Calculated properties

gaseous Zr(MeCp)Me, name: methyl(methylcyclopentadienyl)zirconium | ωB97M-V//ωB97X-D3(BJ) | Zr 4d share of the orbital emptied by vertical ionization: 48 % | Zr 5s share of the orbital emptied by vertical ionization: 44 % | C 2p share of the orbital emptied by vertical ionization: 5 % | root-mean-square radius of the orbital emptied by vertical ionization: 1.9 Å
gaseous ZrI2, name: zirconium diiodide | ωB97M-V//ωB97X-D3(BJ) | Zr 4d share of the orbital emptied by vertical ionization: 51 % | Zr 5s share of the orbital emptied by vertical ionization: 43 % | root-mean-square radius of the orbital emptied by vertical ionization: 1.7 Å
gaseous ZrCl2(OMe), name: dichloro(methoxo)zirconium | ωB97M-V//ωB97X-D3(BJ) | Zr 4d share of the orbital emptied by vertical ionization: 68 % | Zr 5s share of the orbital emptied by vertical ionization: 27 % | share of the orbital emptied by vertical ionization that lies outside the free atoms' occupied shells: 4 % | root-mean-square radius of the orbital emptied by vertical ionization: 1.6 Å
gaseous ZrCpCl2, name: dichloro(cyclopentadienyl)zirconium | ωB97M-V//ωB97X-D3(BJ) | Zr 4d share of the orbital emptied by vertical ionization: 76 % | Zr 5s share of the orbital emptied by vertical ionization: 15 % | C 2p share of the orbital emptied by vertical ionization: 4 % | root-mean-square radius of the orbital emptied by vertical ionization: 1.6 Å
gaseous ZrCl2(OiPr), name: dichloro(isopropoxo)zirconium | ωB97M-V//ωB97X-D3(BJ) | Zr 4d share of the orbital emptied by vertical ionization: 68 % | Zr 5s share of the orbital emptied by vertical ionization: 26 % | share of the orbital emptied by vertical ionization that lies outside the free atoms' occupied shells: 4 % | root-mean-square radius of the orbital emptied by vertical ionization: 1.6 Å
gaseous Zr(OtBu)3, name: tris(tert-butoxo)zirconium | ωB97M-V//ωB97X-D3(BJ) | Zr 4d share of the orbital emptied by vertical ionization: 62 % | Zr 5s share of the orbital emptied by vertical ionization: 34 % | root-mean-square radius of the orbital emptied by vertical ionization: 1.7 Å
gaseous ZrF2(OH), name: difluoro(hydroxo)zirconium | ωB97M-V//ωB97X-D3(BJ) | Zr 4d share of the orbital emptied by vertical ionization: 62 % | Zr 5s share of the orbital emptied by vertical ionization: 34 % | root-mean-square radius of the orbital emptied by vertical ionization: 1.6 Å
gaseous ZrI, name: zirconium monoiodide | ωB97M-V//ωB97X-D3(BJ) (remark: a ground state's spin is unsure) | Zr 4d share of the orbital emptied by vertical ionization: 90 % | I 5p share of the orbital emptied by vertical ionization: 4 % | share of the orbital emptied by vertical ionization that lies outside the free atoms' occupied shells: 6 % | root-mean-square radius of the orbital emptied by vertical ionization: 1.5 Å